Simulation summary

HgCdNb2O7 (space group Ima2) was studied in r2SCAN, where its volume per atom equals 13.0 Å³ per atom. Ta4CN3 (space group R3m) was studied in r2SCAN, where its volume per atom equals 10.9 Å³ per atom. Within HSE06, ZnAl2GeN4 (space group I-4) is found to have a calculated bandgap of 4.10 eV. The (001) surface of NiPb (space group P4/nmm) was studied in r2SCAN (remark: on the first side of (001), next to Ni and Pb), where its energy of dissociatively adsorbed H2 with adjacent fragments, using the r²SCAN functional equals 0.64 eV. Within r2SCAN+rVV10, Sr4Te3 (space group R-3m) is found to have a density of 4.24 g/cm3 and a cohesive energy of 3.87 eV atom⁻¹. Within G₀W₀@r2SCAN, Tl2HgCdInTa3O14 (space group C2/c) is found to have a quasi-particle gap from single-shot GW of 2.50 eV. Within r2SCAN, CsLuF4 (space group Pmma) is found to have a heat of formation of -3.93 eV atom⁻¹. MnNi2Ag3 (space group Fd-3m) was studied in r2SCAN, where its magnetic moment equals 0.72 μB per atom. Al2Si34C35O (space group Amm2) was studied in HSEsol, where its density equals 3.26 g/cm3 and its E_compound − E_competing phases equals 29 meV atom⁻¹. Within r2SCAN, Sr3Cu2O6 (space group I4/mmm) is found to have a modulus of elasticity in shear of 61 GPa and a Young's modulus E of 156 GPa. KNbN2 (space group Pbca) was studied in r2SCAN, where its magnetic moment equals 0.00 μB per atom. Within r2SCAN+U+rVV10, a (101)-oriented surface of CsMoTcO7 (space group Pnnm) (remark: perhaps lowered by a distortion) is found to have a surface energy γ of 0.38 J m-2. Within DD-r2SCANH with spin-orbit coupling, pyrite-type GeN2 (space group Pa-3) is found to have a calculated bandgap of 4.09 eV. Cs6K3Al3H4F14 (space group Immm) was studied in r2SCAN, where its density equals 4.02 g/cm3, its E_compound − E_competing phases equals 7 meV atom⁻¹ and its cohesive energy equals 4.06 eV atom⁻¹. Within r2SCAN, at 300 K with vibrations, Sc2Ir3Al9 (space group C2/c) is found to have a mean atomic volume at room temperature (r²SCAN, lattice vibrations included) of 16.03 Å³ per atom. Li3Mg2NbO6 (space group Fddd) was studied in r2SCAN, where its heat of formation equals -2.75 eV atom⁻¹.